Crystal, Symmetry, System, measured, Method, Remark, Result
tetragonal SnCs2Br4I2, I4/mmm, -, -, HSE06 hybrid DFT, doubtful, directionally averaged hole effective mass (harmonic mean) 1.138 mₑ
monoclinic indium titanium oxide In2Ti2O7, C2/m, -, -, vdW-DF, -, directionally averaged hole effective mass (harmonic mean) 1.553 mₑ; Hill shear modulus 38.47 GPa; Young's modulus (Voigt–Reuss–Hill average) 104.0 GPa; polycrystalline Poisson's ratio ν (Hill average) 0.352; longitudinal wave speed cL in a polycrystal 6.114 km/s
orthorhombic Pb2SnTeO4Br2, Amm2, -, -, r2SCAN meta-GGA, -, directionally averaged hole effective mass (harmonic mean) 1.205 mₑ
tetragonal K2TeO2F4, I4/m, -, -, DFT-LDA, doubtful, directionally averaged hole effective mass (harmonic mean) 7.347 mₑ
monoclinic AuLiH2S2, Pm, -, -, GGA-PBEsol, -, directionally averaged hole effective mass (harmonic mean) 0.322 mₑ
orthorhombic Cs2AuBi intermetallic, Cmcm, -, -, GGA-PBEsol, -, directionally averaged hole effective mass (harmonic mean) 1.119 mₑ
AcCd2BiO6, R3, -, -, mBJ, -, directionally averaged hole effective mass (harmonic mean) 2.761 mₑ
orthorhombic copper manganese hafnium sulfide Cu2MnHfS4, Fmm2, -, -, GGA-PBEsol, -, directionally averaged hole effective mass (harmonic mean) 1.099 mₑ; Hill shear modulus 15.19 GPa; Young's modulus (Voigt–Reuss–Hill average) 42.87 GPa; highest Γ-point phonon frequency of the simulation cell 367.7 cm^-1; highest spin moment of any atom 3.940 μB; polycrystalline Poisson's ratio ν (Hill average) 0.411
monoclinic Al4Ga2P5As, Cm, ε_biax = +1% in the (001) plane, -, r2SCAN meta-GGA, -, directionally averaged hole effective mass (harmonic mean) 0.312 mₑ; strain energy 1.969 meV per atom; mean in-plane stress (negative in compression) 1.566 GPa
Cs4Ag2AsSb, Amm2, -, -, vdW-DF-cx, -, directionally averaged hole effective mass (harmonic mean) 1.273 mₑ
monoclinic Pb2CPNIBr, Pm, -, -, vdW-DF-C09, -, directionally averaged hole effective mass (harmonic mean) 0.755 mₑ
orthorhombic barium calcium telluride BaCa3Te4, Cmmm, -, -, MS-PBEl, -, directionally averaged hole effective mass (harmonic mean) 0.388 mₑ
TlSnSbBr6, P312, -, -, r2SCAN meta-GGA, -, directionally averaged hole effective mass (harmonic mean) 0.626 mₑ
monoclinic C2H5O3Re, P2_1/c, under an applied pressure of 4.5 GPa, -, SG4, doubtful, directionally averaged hole effective mass (harmonic mean) 3.664 mₑ
tetragonal cadmium beryllium mercury sulfide CdBe2HgS4, I-42m, -, -, r2SCAN meta-GGA, -, directionally averaged hole effective mass (harmonic mean) 0.420 mₑ
Y2ScAlN4, Pmm2, -, -, TASK, -, directionally averaged hole effective mass (harmonic mean) 0.327 mₑ
monoclinic magnesium mercury zinc telluride Mg2HgZnTe4, Cm, -, -, GGA-PBEsol, -, directionally averaged hole effective mass (harmonic mean) 0.284 mₑ
monoclinic C5H11NO2, P2_1/c, under an applied pressure of 2 GPa, -, r²SCAN+D3(BJ), doubtful, directionally averaged hole effective mass (harmonic mean) 3.622 mₑ
orthorhombic cesium copper hafnium selenide Cs2Cu2HfSe4, C222, -, -, DFT-LDA, -, directionally averaged hole effective mass (harmonic mean) 1.643 mₑ
tetragonal lead tin titanium oxide Pb2SnTiO6, P4/mmm, -, -, GGA-PBEsol, -, directionally averaged hole effective mass (harmonic mean) 0.469 mₑ
Sr3SiH2, Cmcm, -, -, r²SCAN+rVV10, -, directionally averaged hole effective mass (harmonic mean) 0.867 mₑ
C17H22B10, P-1, at 2 GPa, -, DFT-LDA, -, directionally averaged hole effective mass (harmonic mean) 3.141 mₑ
tetragonal potassium lithium scandium bromide K2LiScBr6, P4/mcc, -, -, GGA-PBEsol, -, directionally averaged hole effective mass (harmonic mean) 3.216 mₑ; median optical excitation energy 7.310 eV; energy per atom referenced to the I4/m atomic arrangement 30.03 meV per atom
orthorhombic CO2, Cmce, -, -, SOGGA11, -, directionally averaged hole effective mass (harmonic mean) 3.216 mₑ
monoclinic K3BBi2, C2/c, -, -, r2SCAN meta-GGA, -, directionally averaged hole effective mass (harmonic mean) 0.576 mₑ
monoclinic CdMnMg2SeTe3, Pm, -, -, r2SCAN meta-GGA, not the ground state, directionally averaged hole effective mass (harmonic mean) 0.459 mₑ; highest spin moment of any atom 4.416 μB
trigonal SnZr2SrBa2O9, P-3m1, -, -, r2SCAN meta-GGA, doubtful, directionally averaged hole effective mass (harmonic mean) 1.230 mₑ
cubic SiSn, F-43m, ε_biax = +0.75% in the (111) plane, -, GLLB-SC, -, directionally averaged hole effective mass (harmonic mean) 0.115 mₑ
monoclinic C3H9ClPb, P2_1/m, -, -, r²SCAN+D3(BJ), doubtful, directionally averaged hole effective mass (harmonic mean) 2.447 mₑ
CSe2, Pa-3, at 2 GPa, -, r²SCAN+rVV10, -, directionally averaged hole effective mass (harmonic mean) 0.849 mₑ
R-Nb2O5, C2/m, -2% biaxial strain in the (010) plane, -, LAK, -, directionally averaged hole effective mass (harmonic mean) 1.940 mₑ
15R-ZnS, R3m, +1.5% biaxial strain in the (0001) plane, unstrained ZnS (phase not stated): hole mass = 0.59 m_e, GGA-PBEsol, -, directionally averaged hole effective mass (harmonic mean) 0.386 mₑ; strain energy 3.859 meV per atom; mean in-plane stress (negative in compression) 2.252 GPa